| crystal | symmetry | case | method | remark | result |
|---|---|---|---|---|---|
| PtAu intermetallic | P4/mmm, no. 123 | superlattice, 1/1 stacking | WC | doubtful | density of states within about 0.4 eV of the Fermi level 0.810 states/eV per atom |
| L10 NiPd | P4/mmm | 1 + 1 superlattice | revPBE | - | density of states within about 0.4 eV of the Fermi level 1.462 states/eV per atom; spin polarisation near the Fermi level -63.70 %; largest spin moment on one atom 0.792 μB |